[rev-vdW-DF2] Ni(CH3N(CH3)CH2C(CH3)O)(dmap) adsorbed on Al-terminated NiAl(100), dmap: 1-dimethylamino-2-propoxide (remark: close to its periodic image, so may depend on the cell's size): d(Ni–O) in the adsorbate = 2.17 Å, d_max(C-O) within the adsorbate = 1.50 Å, d_max(C-N) within the adsorbate = 1.50 Å, d(Ni–N) in the adsorbate = 2.04 Å